Simulation summary

formula  space group  method  result
Ti2VFe5B2  P4/mbm  r²SCAN  distance between the nearest iron and boron atoms 2.04 Å; distance between the nearest vanadium and iron atoms 2.39 Å; distance between the nearest titanium and boron atoms 2.45 Å
rhombohedral Cu<sub>2</sub>Ni<sub>15</sub>Y<sub>2</sub>  R-3m, No. 166  r²SCAN  Ni–Ni nearest-neighbor distance 2.35 Å; Cu–Cu nearest-neighbor distance 2.36 Å; distance between the nearest yttrium and copper atoms 2.91 Å
Pb2Pu2O7  Cm  r²SCAN+U  distance between the nearest plutonium and oxygen atoms 2.08 Å; distance between the nearest lead and oxygen atoms 2.24 Å
monoclinic Br<sub>2</sub>Cs<sub>2</sub>I<sub>4</sub>Re  C2/m, No. 12  r²SCAN+rVV10  distance between the nearest rhenium and bromine atoms 2.51 Å; distance between the nearest rhenium and iodine atoms 2.74 Å; distance between the nearest cesium and bromine atoms 3.65 Å
monoclinic Ba<sub>2</sub>CaCuF<sub>14</sub>V<sub>2</sub>  C2/c, No. 15  r²SCAN+U  distance between the nearest copper and fluorine atoms 1.89 Å; distance between the nearest vanadium and fluorine atoms 1.89 Å; distance between the nearest calcium and fluorine atoms 2.27 Å; distance between the nearest barium and fluorine atoms 2.67 Å
triclinic C<sub>9</sub>H<sub>12</sub>N<sub>8</sub>  P-1, No. 2  r²SCAN+rVV10  distance between the nearest hydrogen and nitrogen atoms 1.02 Å; distance between the nearest carbon and hydrogen atoms 1.08 Å; distance between the nearest carbon and nitrogen atoms 1.17 Å
beta-CrI<sub>6</sub>Tl<sub>4</sub>  -  r²SCAN+U+rVV10  distance between the nearest chromium and iodine atoms 2.75 Å; distance between the nearest thallium and iodine atoms 3.39 Å
tetragonal strontium thioaluminate  I422, No. 97  r²SCAN  distance between the nearest aluminum and sulfur atoms 2.26 Å; distance between the nearest strontium and sulfur atoms 3.17 Å
tetragonal NaCa<sub>2</sub>C<sub>3</sub>H  P4/mbm, No. 127  r²SCAN  C–C nearest-neighbor distance 1.33 Å; distance between the nearest sodium and hydrogen atoms 1.94 Å; distance between the nearest calcium and hydrogen atoms 2.54 Å
orthorhombic CoSe<sub>4</sub>Ta  Pmn2<sub>1</sub>, No. 31  r²SCAN+rVV10  distance between the nearest cobalt and selenium atoms 2.36 Å; distance between the nearest tantalum and selenium atoms 2.42 Å
tetragonal Ni<sub>7</sub>P<sub>2</sub>Zn  I4/mmm, No. 139  r²SCAN  distance between the nearest nickel and phosphorus atoms 2.18 Å; Ni–Ni nearest-neighbor distance 2.53 Å; distance between the nearest nickel and zinc atoms 2.53 Å
tetragonal Al<sub>2</sub>CuS<sub>4</sub>  P-42m, No. 111  r²SCAN  distance between the nearest aluminum and sulfur atoms 2.26 Å; distance between the nearest copper and sulfur atoms 2.30 Å
tetragonal Ge<sub>2</sub>IrLaMg  I-4m2, No. 119  r²SCAN  Ge–Ge nearest-neighbor distance 2.58 Å; distance between the nearest iridium and germanium atoms 2.58 Å; distance between the nearest magnesium and germanium atoms 2.58 Å; distance between the nearest lanthanum and germanium atoms 3.24 Å
triclinic C<sub>16</sub>H<sub>12</sub>F<sub>2</sub>N<sub>2</sub>O  P-1, No. 2  r²SCAN+rVV10  distance between the nearest carbon and hydrogen atoms 1.08 Å; distance between the nearest carbon and nitrogen atoms 1.31 Å; distance between the nearest carbon and oxygen atoms 1.35 Å; C–C nearest-neighbor distance 1.37 Å; distance between the nearest carbon and fluorine atoms 1.37 Å
monoclinic C<sub>3</sub>H<sub>5</sub>F<sub>5</sub>O<sub>2</sub>S  P2<sub>1</sub>/c, No. 14  r²SCAN+rVV10  distance between the nearest hydrogen and oxygen atoms 1.01 Å; distance between the nearest carbon and hydrogen atoms 1.09 Å; distance between the nearest carbon and oxygen atoms 1.23 Å; distance between the nearest sulfur and fluorine atoms 1.60 Å
orthorhombic IrMoRhW  Pmmm, No. 47  r²SCAN  distance between the nearest rhodium and iridium atoms 2.75 Å; distance between the nearest tungsten and molybdenum atoms 2.75 Å